With DD-r²SCANH with spin-orbit coupling, we obtain for CsBa2LuS4 (space group Cmmm) an excess of the smallest direct bandgap over the fundamental bandgap at the DD-r2SCANH level of 0.00 eV.

Calculations on Al₂UO₆ (space group P4₂/mnm) with DD-r²SCANH with spin-orbit coupling yield an excess of the smallest direct bandgap over the fundamental bandgap at the DD-r2SCANH level of 0.08 eV.

With DD-r²SCANH with spin-orbit coupling, we obtain for RbCuO (space group Cmcm) an excess of the smallest direct bandgap over the fundamental bandgap at the DD-r2SCANH level of 0.05 eV.

With DD-r²SCANH with spin-orbit coupling, we obtain for LiBeSb (space group P63mc) an excess of the smallest direct bandgap over the fundamental bandgap at the DD-r2SCANH level of 0.37 eV.

With DD-r²SCANH with spin-orbit coupling, we obtain for LiTaMoO₆ (space group R3) an excess of the smallest direct bandgap over the fundamental bandgap at the DD-r2SCANH level of 0.05 eV.

With DD-r²SCANH with spin-orbit coupling, we obtain for CaMgZr₂N₄ (space group R-3m) an excess of the smallest direct bandgap over the fundamental bandgap at the DD-r2SCANH level of 0.85 eV.

Calculations on rhombohedral BiAlO₃ with DD-r²SCANH with spin-orbit coupling yield an excess of the smallest direct bandgap over the fundamental bandgap at the DD-r2SCANH level of 0.02 eV.

With DD-r²SCANH with spin-orbit coupling, we obtain for BaMgAsH (space group P3m1) an excess of the smallest direct bandgap over the fundamental bandgap at the DD-r2SCANH level of 0.43 eV.